DFT results

bare cubic TaN(100), distorted, MoOCl4 adsorbed, 1.54 nm² cell by transition-state theory on optB88-vdW//r2SCAN+rVV10 (remark: not checked against measurements; a bond of the adsorbed molecule is much longer than in the gas; a structure isn't fully relaxed; its electronic state is in doubt; the ideal slab's distortion is peculiar to this cell) -> Arrhenius activation energy for molecular desorption (250 °C) 6.80 eV, 150 °C rate constant for desorption as the intact molecule, as log10(k/s⁻¹) -61.7, 250 °C rate constant for desorption as the intact molecule, as log10(k/s⁻¹) -46.2, 350 °C rate constant for desorption as the intact molecule, as log10(k/s⁻¹) -35.7, 450 °C rate constant for desorption as the intact molecule, as log10(k/s⁻¹) -28.1
TiN(111) with a full monolayer of O at the next-layer N lattice sites and 1/3 ML H bonded to O, (1-ethyl-1,4-cyclohexadiene)(ethylbenzene)ruthenium adsorbed, in-plane cell area 0.93 nm² by transition-state theory on optB88-vdW//r2SCAN+rVV10 (remark: not checked against measurements; crowded by its periodic images) -> Arrhenius activation energy for molecular desorption (250 °C) 1.49 eV, 150 °C rate constant for desorption as the intact molecule, as log10(k/s⁻¹) 0.7, 250 °C rate constant for desorption as the intact molecule, as log10(k/s⁻¹) 4.2, 350 °C rate constant for desorption as the intact molecule, as log10(k/s⁻¹) 6.5, 450 °C rate constant for desorption as the intact molecule, as log10(k/s⁻¹) 8.1
clean W(110), H2O adsorbed on a full inhibitor layer of 1-hexyne (bound by BuCCH → C6H9* + ½ H2; 5.4 per nm²), in-plane cell area 1.48 nm² by transition-state theory on optB88-vdW//r2SCAN+rVV10 (remark: r2SCAN+rVV10 missed its lab check on layers' densities and losses) -> Arrhenius activation energy for molecular desorption (250 °C) 0.30 eV, 150 °C rate constant for desorption as the intact molecule, as log10(k/s⁻¹) 11.4, 250 °C rate constant for desorption as the intact molecule, as log10(k/s⁻¹) 12.1, 350 °C rate constant for desorption as the intact molecule, as log10(k/s⁻¹) 12.5, 450 °C rate constant for desorption as the intact molecule, as log10(k/s⁻¹) 12.8
bare Ru(10-10), bis(ethylcyclopentadienyl)ruthenium adsorbed, 0.92 nm² cell by transition-state theory on r2SCAN+rVV10 (remark: crowded by its periodic images; its electronic state is in doubt; r2SCAN+rVV10's magnetism here may be an artefact; the adsorbed molecule has a nearly broken bond) -> Arrhenius activation energy for molecular desorption (250 °C) 3.95 eV, log10 of the desorption prefactor of the molecularly adsorbed species in s⁻¹ at 250 °C 17.8, 150 °C rate constant for desorption as the intact molecule, as log10(k/s⁻¹) -29.3, 250 °C rate constant for desorption as the intact molecule, as log10(k/s⁻¹) -20.2, 350 °C rate constant for desorption as the intact molecule, as log10(k/s⁻¹) -14.2, 450 °C rate constant for desorption as the intact molecule, as log10(k/s⁻¹) -9.8
amorphous HfO₂ with 6.7×10¹⁴ OH/cm², diethylzinc adsorbed, in-plane cell area 1.19 nm² by transition-state theory on HSE06-D3(BJ)//r2SCAN+rVV10 (remark: not checked against measurements; one patch of a glass that a learned potential made) -> Arrhenius activation energy for molecular desorption (250 °C) 1.07 eV, 150 °C rate constant for desorption as the intact molecule, as log10(k/s⁻¹) 4.4, 250 °C rate constant for desorption as the intact molecule, as log10(k/s⁻¹) 6.9, 350 °C rate constant for desorption as the intact molecule, as log10(k/s⁻¹) 8.5, 450 °C rate constant for desorption as the intact molecule, as log10(k/s⁻¹) 9.7
amorphous SiO₂ with a methylated surface, used as a model of SiOCH, having 2.8 Si-CH₃ and 1.4 OH per square nanometer, bis(N,N'-diisopropylacetamidinato)manganese adsorbed on a full inhibitor layer of (dimethylamino)trimethylsilane (bound by SiMe3(NMe2) + H* → SiC3H9* + C2H7N; 0.7 per nm²), in-plane cell area 1.45 nm² by transition-state theory on rev-vdW-DF2//r2SCAN+rVV10 (remark: not checked against measurements; one patch of a glass that a learned potential made; the slab may have a lower form; with estimated vibrations) -> Arrhenius activation energy for molecular desorption (250 °C) 0.80 eV, 150 °C rate constant for desorption as the intact molecule, as log10(k/s⁻¹) 10.4, 250 °C rate constant for desorption as the intact molecule, as log10(k/s⁻¹) 12.3
wurtzite CoO(0001) with 5.7 bridging OH per nm² (a model of cobalt's native oxide), carrying the product of Ru(tmm)(CO)3 → C7H5O3Ru* + H* (by C-H scission, and then H2O leaves to the gas, taking the surface's OH with it), H2 adsorbed, in-plane cell area 1.40 nm² by transition-state theory on r2SCAN+rVV10 (remark: not checked against measurements; the precursor's own reaction is doubtful) -> Arrhenius activation energy for molecular desorption (250 °C) 0.20 eV, log10 of the desorption prefactor of the molecularly adsorbed species in s⁻¹ at 250 °C 13.1, 150 °C rate constant for desorption as the intact molecule, as log10(k/s⁻¹) 10.7, 250 °C rate constant for desorption as the intact molecule, as log10(k/s⁻¹) 11.2, 350 °C rate constant for desorption as the intact molecule, as log10(k/s⁻¹) 11.5, 450 °C rate constant for desorption as the intact molecule, as log10(k/s⁻¹) 11.7
amorphous Si₃N₄, surface groups: 4.3 NH₂/nm² + 4.3 NH/nm², HfCl4 adsorbed on a full inhibitor layer of pinacolborane (bound by HBpin + H* → BC6H12O2* + H2; 1.7 per nm²), less one molecule per cell,, in-plane cell area 1.16 nm² by transition-state theory on optB88-vdW//r2SCAN+rVV10 (remark: not checked against measurements; one patch of a glass that a learned potential made; the slab has a lower form; with estimated vibrations) -> Arrhenius activation energy for molecular desorption (250 °C) 2.04 eV, 150 °C rate constant for desorption as the intact molecule, as log10(k/s⁻¹) -5.2, 250 °C rate constant for desorption as the intact molecule, as log10(k/s⁻¹) -0.5, 350 °C rate constant for desorption as the intact molecule, as log10(k/s⁻¹) 2.6
bare Cu(111), HfCl4 adsorbed on a full inhibitor layer of diethyl disulfide (bound by Et2S2 → 2 C2H5S*; 2.7 per nm²), 1.48 nm² cell by transition-state theory on r2SCAN+rVV10 (remark: not checked against measurements; with estimated vibrations) -> Arrhenius activation energy for molecular desorption (250 °C) 0.73 eV, log10 of the desorption prefactor of the molecularly adsorbed species in s⁻¹ at 250 °C 16.8, 150 °C rate constant for desorption as the intact molecule, as log10(k/s⁻¹) 8.2, 250 °C rate constant for desorption as the intact molecule, as log10(k/s⁻¹) 9.8, 350 °C rate constant for desorption as the intact molecule, as log10(k/s⁻¹) 11.0
Mo(110) surface covered by half a monolayer of oxygen on triply coordinated sites in a (2×1) pattern, (cyclopentadienyl)tris(dimethylamido)hafnium adsorbed, in-plane cell area 1.12 nm² by transition-state theory on r2SCAN+rVV10 (remark: not checked against measurements; crowded by its periodic images) -> Arrhenius activation energy for molecular desorption (250 °C) 1.81 eV, log10 of the desorption prefactor of the molecularly adsorbed species in s⁻¹ at 250 °C 23.0, 150 °C rate constant for desorption as the intact molecule, as log10(k/s⁻¹) 1.5, 250 °C rate constant for desorption as the intact molecule, as log10(k/s⁻¹) 5.6, 350 °C rate constant for desorption as the intact molecule, as log10(k/s⁻¹) 8.4, 450 °C rate constant for desorption as the intact molecule, as log10(k/s⁻¹) 10.4
amorphous MoO3 with 4.1 OH per nm² (a model of molybdenum's native oxide), carrying the product of O-H* + MoO2(acac)2 → O-MoO2(acac)* + Hacac, H2 adsorbed, 1.46 nm² cell by transition-state theory on ωB97M-V//r2SCAN+rVV10 (remark: not checked against measurements; one patch of a glass that a learned potential made; the precursor's own reaction is doubtful) -> Arrhenius activation energy for molecular desorption (250 °C) 0.01 eV, 150 °C rate constant for desorption as the intact molecule, as log10(k/s⁻¹) 12.2, 250 °C rate constant for desorption as the intact molecule, as log10(k/s⁻¹) 12.2, 350 °C rate constant for desorption as the intact molecule, as log10(k/s⁻¹) 12.2, 450 °C rate constant for desorption as the intact molecule, as log10(k/s⁻¹) 12.2
amorphous InGaZnO4 with 6.9 OH per nm², methoxo(methyl)bis(methylcyclopentadienyl)hafnium adsorbed, 1.16 nm² cell by transition-state theory on ωB97M-V//r2SCAN+rVV10 (remark: not checked against measurements; one patch of a glass that a learned potential made; the slab has a lower form) -> Arrhenius activation energy for molecular desorption (250 °C) 1.54 eV, 150 °C rate constant for desorption as the intact molecule, as log10(k/s⁻¹) 3.8, 250 °C rate constant for desorption as the intact molecule, as log10(k/s⁻¹) 7.3, 350 °C rate constant for desorption as the intact molecule, as log10(k/s⁻¹) 9.7, 450 °C rate constant for desorption as the intact molecule, as log10(k/s⁻¹) 11.4